Simulation summary

third transition state in the aqueous cleavage of the Ge-N bond of GeF3-NH2 (a cluster model of the oxidised surface of a nitride of Ge) by HF with H3O⁺, 3 further explicit waters, etchant at 1 mol/L, its parts already together, associative path; at this point: Ge-O forms and H transfer / B3LYP-D4/C-PCM / Ge–N distance to the leaving group: 1.974 Å / magnitude of the imaginary frequency ν‡: 33 cm^-1 / bond-forming Ge–O distance: 3.192 Å / attack angle relative to the bond to the leaving group: 87 degrees
fifth transition state in the aqueous cleavage of the Ge-N bond of GeF3-NHGe(OH)3 (a cluster model of the oxidised surface of a nitride of Ge) by H2O2 (keeping its O-O bond), 3 further explicit waters, etchant at 1 mol/L, associative path; at this point: H transfer / B3LYP-D4/C-PCM / Ge–N distance to the leaving group: 2.041 Å / magnitude of the imaginary frequency ν‡: 358 cm^-1
second transition state (TS2) of Ge–N bond cleavage by H3PO4 in water, GeF3–NHGe(OH)3 cluster model of the oxidised germanium nitride surface, 3 further explicit waters, etchant at 1 mol/L, associative path; at this point: H transfer / B3LYP-D4/C-PCM / Ge–N distance to the leaving group: 1.896 Å / magnitude of the imaginary frequency ν‡: 978 cm^-1
first intermediate in the aqueous cleavage of the Ge-N bond of GeF3-NHGe(OH)3 (a cluster model of the oxidised surface of a nitride of Ge) by HF with H3O⁺, 3 further explicit waters, etchant at 1 mol/L, its parts already together, associative path; at this point: adduct / B3LYP-D4/C-PCM / Ge–N distance to the leaving group: 1.804 Å / new Ge–O bond length: 1.971 Å / bond angle between the newly attached and departing groups: 90 degrees